hybrid DFT (HSE06) predicts that ZrTi5Pt4Ni2 in Pm, No. 6 (remark: doubtful: it includes the strain energy of another functional's geometry) has an E_mix (ref. Ti3Pt2Ni and Zr3Pt2Ni, both P21/m) of 8.968 meV atom⁻¹.